Calculated properties

clean (111) surface of copper, reaction Ru(EtCp)2 → C14H17Ru* + H* (by C-H scission; Ru(EtCp)2 = bis(ethylcyclopentadienyl)ruthenium) at a full inhibitor layer of 1-hexyne (bound by BuCCH → C6H9* + ½ H2; 6.1 per nm²), in-plane cell area 1.48 nm², pressure of the gas 10 Pa by transition-state theory on r2SCAN+rVV10 (remark: not checked against measurements; a surface atom is drawn up, over an unknown barrier; from a constrained structure, not a true saddle; with estimated vibrations) → Arrhenius activation energy of the reaction from the adsorbed state (250 °C) 4.13 eV, log10 of the prefactor of the reaction from the adsorbed state in s⁻¹ (250 °C) 13.9, log10 of the rate constant of the reaction from the adsorbed state in s⁻¹ (250 °C) -25.9, log10 of the reaction probability per collision (250 °C) -41.3
amorphous SiBCN with 8% H (modelled as Si28B24N54C8H10), reaction B-N + NH3 → B-NH2 + H-N of one molecule with one B-N bond, at one 1.51 Å bond picked for a low product, with the attacked B bonded to 3 N, and the leaving N to 1 B and 2 Si at angles of 96° and 105° to the bond by r2SCAN on r2SCAN+rVV10 geometries (remark: barely checked against measurements; the glass is a bond-switching model; other bonds change too; this glass's gap and easiest reactions may be those of defects; probably about 0.2 eV too low, to judge by coupled cluster on molecules; the search may have missed a lower form) → transition-state energy (relative to the free gas and the empty glass) 6.69 eV, activation barrier (from the molecule's lowest state beside the bond) 7.08 eV
rearranged OH-terminated amorphous InGaZnO₄ after adsorption of 1.7 HF/nm², simulation cell with a 1.16 nm² cross-section parallel to the surface by r2SCAN+rVV10 (remark: a rebuilt layer, which a real surface needn't reach; one patch of a glass that a learned potential made) → highest occupied level of the slab's upper half (relative to vacuum) -6.55 eV, lowest unoccupied level of the slab's upper half (relative to vacuum) -4.25 eV
an isolated pair of neutral Sc and Zr atoms, lowest electronic state found, classical scattering by the repulsive part of the potential, Sc striking Zr at rest, by laboratory energy by scalar-relativistic r2SCAN (remark: not checked against measurements) → nuclear stopping cross section (at 149 eV) 265 eV Å², nuclear stopping cross section (at 448 eV) 490 eV Å², nuclear stopping cross section (at 1493 eV) 859 eV Å², nuclear stopping cross section (at 4478 eV) 1250 eV Å²
the reaction ScCp3(g) + 5/2 [AlI3]2(g) + 8 H2(g) → Al3Sc(s) + 2 AlCp(g) + CpH(g) + 15 HI(g) by ωB97M-V with measured sublimation enthalpies and rev-vdW-DF2's formation energy of the solid (remark: this method missed its lab check) → reaction enthalpy at 298 K 19.24 eV
Mo (space group Im-3m), free-standing 0.47 nm thick (100) film, 3 atomic layers by RPBE on rescaled r2SCAN geometries → largest atomic magnetic moment 0.80 μB, lowest atomic magnetic moment (negative if opposed to the largest) -0.18 μB, net sum of the atomic magnetic moments (per 3-atom cell) 1.42 μB
OH/H-terminated Si₀.₅Ge₀.₅(100) (OH on Si and H on Ge in each dimer, alternating sides of the row), etch step (*Ge)(*GeH)(*Si)Si(OH) + HF(g) → (*Ge)(*GeH)SiF(OH) + *SiH (HF breaking the Si-Si back bond), Si site with initial bond lengths Si–O 1.66 Å, Si–Si 2.36 Å, Si–Ge 2.40 and 2.47 Å, cleavage of the 2.36 Å bond, 1.22 nm² surface cell by r2SCAN+rVV10 (remark: one random arrangement of the alloy) → zero-point correction to the activation barrier (from the adsorbed state) -0.15 eV, zero-point correction to the transition-state energy (relative to the separated reactants) -0.05 eV, zero-point correction to the adsorption energy before reaction 0.1 eV, zero-point correction to the reaction energy (from the separated reactants to the product) 0.04 eV
gas-phase reaction Zr(NMe2)2(OH)2 → Zr(NMe2)2(OH) + OH by a collision-limit estimate on ωB97M-V//PBE0-D3(BJ) (remark: not checked against measurements) → log10 of an upper bound on the high-pressure rate constant in s⁻¹ (200 °C) -41.0, log10 of an upper bound on the high-pressure rate constant in s⁻¹ (300 °C) -30.9, log10 of an upper bound on the high-pressure rate constant in s⁻¹ (400 °C) -23.8
intermediate 1 in the scission of the Si-Ge bond of SiGe (cluster model SiH₂(OH)-GeH₃) by the OH⁻ anion in an aqueous medium, 3 further explicit waters, etchant at 1 mol/L, associative path; at this point: adduct by ωB97M-V/SMD//B3LYP-D4 → Si-Ge Wiberg bond order (bond to the leaving group) 0.70, intrinsic atomic orbital charge on the central Si 1.09 e, intrinsic atomic orbital charge on the leaving Ge -0.03 e
amorphous SiO₂ surface bearing 4.1 OH groups per nm², reaction [C4H9O3P]H* + MoF6 → [C4H9O3P]MoF5* + HF at a full inhibitor layer of butylphosphonic acid (bound by BuPO3H2 + OH* → PC4H10O3* + H2O; 3.4 per nm²), less one molecule per cell,, cell footprint 1.45 nm² by rev-vdW-DF2//r2SCAN+rVV10 (remark: not checked against measurements; a higher saddle may lie on the way; from a constrained structure, not a true saddle; one patch of a glass that a learned potential made; the products lie above the transition state; the slab has a lower form; the top may be a constrained point on the way into the layer) → transition-state energy (relative to the separated reactants) 0.05 eV
process MoO₂Cl(OH)(g) + e⁻ → MoO₂(OH)(g) + Cl⁺(g) + 2e⁻ by r2SCAN-D4//ωB97X-D3(BJ) (remark: not checked against measurements) → thermochemical threshold energy at 0 K 17.47 eV
the reaction SiHCl3* → SiCl3* + H* on Si-terminated tetragonal MoSi2(112) precovered with 12.1 O per nm², 1.24 nm² cell by harmonic transition-state theory on RPBE//rev-vdW-DF2 (remark: the surface itself rearranges; the layer has a lower arrangement that the search missed; may include a further rebuilding of the surface; only an estimate, as no saddle converged; the reactant is unbound in this method, so this means little) → log10 of the forward rate constant in s⁻¹ (200 °C) -1.9, log10 of the forward rate constant in s⁻¹ (300 °C) 0.5, log10 of the forward rate constant in s⁻¹ (400 °C) 2.2